Computed values

Li2Mn3Te2O12 (space group R-3) by r²SCAN => net spin moment 0.00 μB/atom
K2RuCl6 (space group Fm-3m) by PBE => density ρ 2.64 g/cm^3, energy above the convex hull of competing phases -63 meV/atom, atomization energy per atom 3.15 eV atom⁻¹, total DOS at the Fermi energy 0.86 per eV per atom [experimental value: density 2.782 g/cm³]
Ni3Pt (space group R-3m), double counting: fixed, kelvin: 600 by PBEsol+DMFT at 600 K with a fixed double counting, paramagnetic => gap in the paramagnetic DMFT spectral function 0.0 eV, DMFT mass renormalization 2.1, electronic specific heat coefficient γ per formula unit from dynamical mean-field theory 50.3 mJ/(mol K²), largest long-time local moment (z component, paramagnetic DMFT) 0.4 Bohr magnetons, highest DMFT-calculated instantaneous local moment along the quantization axis 1.06 Bohr magnetons
Ag2TiCl6 (space group P42/mnm) by r²SCAN+U+rVV10 => net spin moment 0.00 μB/atom
rock-salt MnO (space group Fm-3m), transition: Néel by r²SCAN+U fit to orders, Monte Carlo => T_N (fit to magnetic configurations) 94 K [experimental value: Néel temperature 122 K (susceptibility maximum)]
Zr₃Se₄S₂ (space group C2/m, #12) by HSE06 => calculated Eg^dir 1.96 eV
CuV₂O₆ (copper metavanadate) (space group P1̄, #2) by r²SCAN+U => calculated band gap Eg 1.45 eV
Eu₂Pt₂Cd (space group Immm, #71) by r²SCAN => mean atomic volume 23.5 Å³/atom
LiSrSF (space group P4/nmm, #129) by HSE06 => calculated Eg^dir 4.68 eV, density ρ 3.45 g/cm^3, energy above the convex hull of competing phases 45 meV/atom
NiHf₂Te₂ (space group R3̄m, #166) by PBE => net spin moment 0.00 μB/atom
Li₁₅Sb₂As₃ (space group P6₃/mmc, #194) by r²SCANh => calculated Eg^dir 2.45 eV, calculated band-gap energy (incl. SOC) 0.96 eV, density ρ 2.73 g/cm^3, energy above the convex hull of competing phases 16 meV/atom
half-Heusler ScNiSb, species: Sb, start: crystal by PBE => decomposition energy for release of solid Sb 1.69 eV per Sb atom, first-step mass loss due to Sb release 54.0 %